At the HISS level, the (11-20) surface of MgAgCl3 in R-3 (13.0 Å film) shows an ionization potential of 8.50 eV.